OH-terminated anatase TiO2(001) (4.7 terminal OH nm⁻²), surface Ti atom (bonded to 6 O; 1.5 Å below the adsorbate-free surface's top heavy atom) beside reacted SiH2I2 (split into H2ISi (on O) and I (on Ti)), adsorbate coverage of 0.78 per nm²
functional: r2SCAN on r2SCAN+rVV10 geometries
remark: the real surface's full reconstruction is left out; other products may be lower
Bader charge on Ti in the ground state: 2.30 e

TiN(111), with a full layer of NH in the places of the next N, Ti atom (in F3Ti; bonded to 3 F, and to N of the surface) of the adsorbed product of the step N-H* + TiF4 → N-TiF3* + HF, coverage 1.08 per nm²
functional: r2SCAN on r2SCAN+rVV10 geometries
remark: an idealized termination; the product may have lower forms
Bader charge on Ti in the ground state: 2.24 e
Bader charge of Ti with the core hole (hole charge included): 1.91 e
increase in the adsorbate's Bader electron population with the core hole (an overestimate of the charge transfer): 1.22